{"formula": "4H-silicon carbide", "case": "Co substituting for C (CoC), 4H polytype, quasi-cubic (k) C site, charge +1, Co relaxed off the site, like an interstitial beside a vacancy", "xc": "PBEsol", "remark": "from a small supercell, whose images affect the defect strongly; rough, as a distortion around the defect is nearly unstable", "longitudinal force constant between Co and each of the 2 nearest Si atoms neighboring it or its starting site [eV/Å²]": 12.5, "longitudinal spring constant between cobalt and its 3rd nearest silicon atom among the neighbors of its relaxed and initial positions [eV/Å²]": 11.7, "k_stretch(Co–C) for the C closest to Co among those adjacent to it or to its initial site [eV/Å²]": 4.2, "longitudinal force constant between Co and each of the 2nd to 3rd nearest C atoms neighboring it or its starting site [eV/Å²]": 3.4, "stretching constant k(Co–Si) for the 4th nearest Si among atoms neighboring Co or its starting site [eV/Å²]": -3.1}